amorphous In-Ga-Zn oxide (In:Ga:Zn = 3:1:1), O atom (bonded to 2 In, 1 Ga and 1 Zn; 3.19 Å from the defect) at interstitial H (charge -1; as H on metal; nearest metals In at 1.8 Å, In at 2.0 Å, Ga at 3.2 Å, Zn at 3.3 Å and Ga at 3.5 Å) by HSE06 on r2SCAN geometries (remark: such values missed their lab check; a learned potential made the glass; usually not the lowest form at this charge) -> nuclear quadrupole coupling constant C_Q of ¹⁷O -2.67 MHz